* vacant oxygen site near the boundary between the Al₂O₃ overlayer and indium-terminated InP(001), 0.7 Å into the amorphous Al2O3 from interface 2, the lower cation-terminated (001) face of InP against Al2O3, at a site bonded to 2 Al + 1 In: HISS (remark: one site in one model; a metastable level in HSE06; the same calculation in HSE06 missed its lab check) Fermi level position above the InP VBM where the stable charge state changes between +1 and 0 0.18 eV